Q: What does GGA-PBEsol give for the band of the rock of CH3 bonded to three Mo (mixed with the symmetric Mo-C stretch of CH3 bonded to three Mo; the lower in wavenumber of 2 such; one mode per cell) at the reacting site before the step Me* → CH2* + H* (earlier: Me is adsorbed alone) on bare Mo(110) (1.1 nm² cell) (remark: not checked against measurements)?
A: The integrated IR absorption intensity per cell, polarised along the surface normal is 0.0 km/mol.

Q: What does DD-PBE0 on HSE06 geometries give for Ga on Si's site next to interstitial H in zinc-blende SiGe [F-43m] (an ordered alloy, charge -1, spin 1/2, about Cs symmetry, nucleus: Si with 4 Ge at 2.39 to 2.40 Å, 8.23 Å from the atom with the most spin, mean of 2 alike) (remark: this charge is never the stable one; probably depends on the cell's size)?
A: The spin density integrated over the atom's Voronoi cell is 0.015 electrons.

Q: What does PBEsol ΔSCF on r²SCAN+rVV10 geometries give for a surface N atom (bonded to 4 Ta, and to C of the adsorbate; 0.3 Å above the adsorbate-free surface's top heavy atom) beside intact adsorbed EtCOOH on clean c-TaN(100) with a distorted structure (surface concentration Γ = 0.65 nm⁻²) (remark: its lab check passed, but had no case like this; the thin slab distorts; the surface is metastable, as it has a lower form; the slab is probably too thin, so it may be 0.4 eV off; at best metastable, as a reacted form is lower)?
A: The N 1s binding energy (referenced to the Fermi level, calibrated to one measured line) is 398.72 eV and the ΔBE(N 1s) vs. the substrate peak is 0.09 eV.

Q: What does r²SCAN+rVV10 with HSE06 band edges give for Cl on Se's site in orthorhombic Sb2Se3 [Pnma] (on the 4c site with 3 Sb neighbours at a mean 2.76 Å, in the growth that favours it most, with chemical potentials relative to the elements of -1.49 eV for Cl and -0.48 eV for Se) (remark: a lower state may be missing; not checked against measurements)?
A: The ΔEf(q = +1) with the Fermi energy at the VBM is -0.58 eV, the ΔEf(q = -1) with the Fermi energy at the VBM is 1.83 eV and the formation energy ΔEf with the Fermi level at the center of the bandgap is 0.12 eV.

Task: estimate the r²SCAN result for wurtzite Zn₀.₆₇Mg₀.₃₃O containing 4.17 at.% beryllium relative to total cations (zero external stress, random alloy modelled by one Zn₃₀Mg₁₆Be₂O₄₈ SQS) (remark: the same calculation in r2SCAN+rVV10 missed its lab check).
Answer: high-frequency dielectric constant perpendicular to the c axis 3.58 and high-frequency dielectric constant parallel to the c axis 3.65

Task: estimate the r²SCAN molecular dynamics result for the recoil ejection of TiF from the surface of initially bare TiN(100), then modified (added F: 8.4 per nm²) (kick along the outward normal to the group TiF as a whole, which has 5 Ti-N bonds to the surface and whose Ti lies 1.77 Å below the highest atom, 0.71 nm² cell at 0 K, one trajectory after a recoil of 10.97 eV).
Answer: outward z-displacement of TiF at time 9.38 fs 0.52 angstrom, outward z-displacement of TiF at time 19.57 fs 1.05 angstrom, outward z-displacement of TiF at time 30.59 fs 1.56 angstrom, outward z-displacement of TiF at time 43.28 fs 2.08 angstrom, outward z-displacement of TiF at time 55.18 fs 2.52 angstrom and outward z-displacement of TiF at time 70.03 fs 3.04 angstrom

Q: What does PBEsol on HSE06 geometries give for a substitutional vanadium impurity at the Al site in wurtzite aluminum nitride [P6₃mc] (charge 0, spin 1, about C3v symmetry, nucleus: N with 3 Al at 1.88 Å and 1 V at 2.01 Å, 2.01 Å from the atom with the most spin)?
A: The ¹⁴N isotropic hyperfine coupling constant is -3.11 MHz, the ¹⁴N dipolar HFCC A_dip (A∥ = A_iso + 2A_dip) is -0.49 MHz, the ¹⁴N nuclear quadrupole coupling constant is 0.12 MHz and the spin density integrated over the atom's Voronoi cell is 0.035 electrons.

Task: estimate the r²SCAN on r²SCAN+rVV10 geometries result for Mo-site-doped 2H-MoS₂ (P63/mmc) with an atomic ratio Zr/(Mo + Zr) of 4.17% (7.7×10²⁰ cm⁻³) (periodically doped bulk layered solid, neutral dopants, cell held at the pristine r2SCAN+rVV10 size and shape, no spin-orbit interaction) (remark: not checked against measurements; its carriers just fill a band of the ordered array, and might be free in a random alloy).
Answer: energy of the lowest split conduction-band-edge level in the doped crystal relative to the undoped edge 0.006 eV, unfolding weight of the lowest-energy CBM sublevel 59 %, ΔE of the second-lowest split CBM level (doped minus undoped) 0.089 eV and spectral weight of the second-lowest level formed by splitting of the conduction band edge Ec 35 %

Task: estimate the r²SCAN result for cleavage along a (0001) plane decorated with H interstitials in ruthenium [P6₃/mmc] (H coverage 7.9 atoms nm⁻² or 1 per 2 primitive 1×1 cells, no net cell charge, cleavage through a 2.13 Å interlayer gap).
Answer: decohesion energy without relaxation at a separation of 2.2 Å beyond the equilibrium interplanar spacing 4.314 J/m^2 and unrelaxed cleavage energy at full separation 4.635 J/m^2

Q: What does r²SCAN+rVV10 give for the reaction F* + H* → HF(g) (recombinative desorption) at two neighbouring top atoms (C-F and C-H) on otherwise hydrogen-covered (0001̄) face of 4H-SiC (0.98 nm² surface cell)?
A: The change in outward dipole moment per cell from the initial surface to the transition state is -0.48 e Å and the change in outward dipole moment per cell from the pre-reaction to the post-reaction surface (any gaseous product removed) is 0.11 e Å.

Task: estimate the DFT-LDA result for rock salt ZnO with Li on 25% of the cation sites and Al on 25% of the cation sites (stress-free, one quasi-random Zn24Li12Al12O48 cell) (remark: not checked against measurements).
Answer: lattice parameter a 4.106 angstrom

Q: What does r²SCAN give for a Heᵢ center in purple plague [Fm3̄m] (at 1 bar He, assuming no compound formation) (remark: not checked against measurements)?
A: The log₁₀ ceq (dissolved He atoms per host atom, T = 100 °C) is -21.9, the log₁₀ ceq (dissolved He atoms per host atom, T = 400 °C) is -15.1 and the log₁₀ ceq (dissolved He atoms per host atom, T = 800 °C) is -11.9.

Task: estimate the r²SCAN+rVV10 result for the ligand transfer F* + AlCl(CH3)2 → CH3* + AlFCl(CH3), which hands CH3 to a top Al atom (originally bonded to 2 O and 2 F; already with 2 CH3 in place of as many F) on fluorinated α-Al₂O₃ (0001) surface with an F coverage of 10.2 nm⁻² (surface unit cell of 1.37 nm²) (remark: other bonds change too; the product has a lower form; the starting surface has a lower form).
Answer: difference in zero-point vibrational energy between the separated products and the separated reactants 0.02 eV

Q: What does r²SCAN+rVV10 give for a single Mo adatom on two layers of pseudomorphic Ru on Pt(111) (remark: the program warned about an electronic state; the added element's arrangement is assumed)?
A: The adatom–Ru bond length (shortest) at the most stable site is 2.35 angstrom, the height h at the preferred adsorption site, above the top atom of the clean surface is 1.57 angstrom, the QTAIM (Bader) charge at the minimum-energy site is 0.47 e and the magnitude of the adatom's Hirshfeld magnetic moment (spin only) at the lowest-energy site is 0.00 μB.

Task: estimate the optB88-vdW//rev-vdW-DF2 result for Ti(N(CH3)2)4 adsorbed on Si-terminated C54-TiSi2(111) precovered with 7.7 CH3 per nm² (1.82 nm² surface supercell) (remark: the same calculation in rev-vdW-DF2 missed its lab check on clean surfaces; the surface itself rearranges; the clean surface was searched harder than the layer; it binds differently on the clean surface).
Answer: adsorption energy difference from the bare surface (positive if weaker) 1.17 eV

Task: estimate the r²SCAN result for O-site C with added H close to the a-HfO₂/a-In₂O₃ interface (distance from interface 1 into the amorphous In₂O₃: 2.3 Å) (remark: one site in one model; includes a wider rearrangement of the stack; not checked against measurements).
Answer: Eb(H) at constant q = +4 (vs. free H atom, Eb > 0 means bound) 1.82 eV

Task: estimate the r²SCAN result for an H atom (neighbours Ga at 1.55 Å (which has 3 O); nearest O at 2.48 and 2.49 Å) at an O vacancy with one H 3.9 Å away (charge 0; as H on metal; the missing O was bonded to 2 Ga and 1 Zn; the metals nearest to the vacant site are Zn at 1.4 Å, Ga at 1.9 Å, Ga at 2.3 Å, Zn at 3.1 Å and Zn at 3.7 Å) in amorphous oxide with a metal composition of In:Ga:Zn = 1:3:2 (remark: not checked against measurements; a learned potential made the glass; this form is never the stable one in HSE06).
Answer: ¹H isotropic hyperfine coupling constant 1.3 MHz, principal ¹H hyperfine coupling constant of least magnitude 0.5 MHz, second-strongest principal hyperfine coupling to the hydrogen-1 nucleus 0.6 MHz and principal value of A(¹H) with the largest magnitude 3.0 MHz

Q: What does HSE give for a Sc_Li center in trigonal lithium niobate?
A: The PL band width W(300 K) for hole capture by the +1 state is 0.51 eV.

Q: What does LAK on r²SCAN geometries give for an In atom (bonded to 6 O; 2.83 Å from the defect) at interstitial H (charge -1; as a hydroxyl; nearest metals In at 2.6 Å, In at 2.8 Å, In at 2.8 Å, In at 2.8 Å and In at 2.8 Å) in In-Zn-O in the amorphous phase (In:Zn at. ratio 5:1) (remark: such values missed their lab check, which had only other elements; a learned potential made the glass; it may ionize in a larger cell; metals trap two of the electrons, and in HSE06 such forms are almost never as stable as charge +1; includes a lasting rearrangement of the glass)?
A: The quadrupole coupling constant C_Q of ¹¹⁵In is -84 MHz.

Task: estimate the harmonic transition-state theory on optB88-vdW//rev-vdW-DF2 result for the reaction CH3CH* → CH2CH* + H* on Rh(100) (remark: the same calculation in rev-vdW-DF2 missed its lab check on barriers).
Answer: log10 k_fwd (s⁻¹) at 200 °C 8.0, log10 k_fwd (s⁻¹) at 300 °C 8.8, log10 k_fwd (s⁻¹) at 400 °C 9.4 and lg(k_rev/s⁻¹) at 300 °C, site-normalised, unit coverages 6.0

Q: What does LAK on r²SCAN geometries give for an H atom (of a hydroxyl; nearest O at 0.985 and 1.74 Å; its O has In at 2.17 Å (which has 6 O), In at 2.29 Å (5 O), In at 2.38 Å (6 O)) at interstitial H (charge -1; as a hydroxyl; nearest metals In at 2.4 Å, Ga at 2.4 Å, In at 2.6 Å, In at 2.6 Å and In at 3.1 Å) in In-Ga-O in the amorphous phase (In:Ga at. ratio 2:1) (remark: such values missed their lab check, which had only other elements; a learned potential made the glass; metals trap two of the electrons, and in HSE06 such forms are almost never as stable as charge +1; includes a lasting rearrangement of the glass)?
A: The C_Q(²H) is 0.229 MHz and the EFG asymmetry parameter η is 0.07.

Task: estimate the binary-encounter-Bethe (BEB) theory on Hartree-Fock orbitals with an ωB97M-V threshold result for gaseous NbCl4(OiPr) (name: tetrachloro(isopropoxo)niobium) (remark: not checked against measurements).
Answer: total electron impact ionisation cross-section at 12 eV 0.199 Å², total electron impact ionisation cross-section at 15 eV 1.92 Å², total electron impact ionisation cross-section at 20 eV 7.52 Å², total electron impact ionisation cross-section at 30 eV 15.5 Å², total electron impact ionisation cross-section at 50 eV 22.4 Å² and total electron impact ionisation cross-section at 70 eV 24.1 Å²

Task: estimate the LAK on r²SCAN geometries result for an O atom (bonded to 1 In and 3 Zn; 2.97 Å from the defect) at an O vacancy holding one H (charge +1; as H on metal; the missing O was bonded to 2 In and 2 Zn; nearest metals Zn at 2.0 Å, Zn at 2.0 Å, In at 2.2 Å, In at 2.9 Å and Zn at 3.2 Å) in In-Zn-O in the amorphous phase (In:Zn at. ratio 1:5) (remark: such values missed their lab check; a learned potential made the glass).
Answer: electric quadrupole coupling constant C_Q of the O-17 nucleus -3.10 MHz

Task: estimate the GGA-PBEsol result for Ta3 cluster on H-terminated Si(111) (one H per top Si atom) (lowest-energy configuration found, surface reaction allowed) (remark: the same calculation in r2SCAN+rVV10 missed its lab check; it reacts with the surface, and a lower structure may well be missing).
Answer: Eb/n relative to isolated adatoms (positive = attractive) 1.12 eV